[PBE] gamma-lithium thiophosphate: atomic volume = 20.0 A^3/atom
[r²SCAN+rVV10] FeBaF4 [Cmc21, #36]: E_form = -3.32 eV atom⁻¹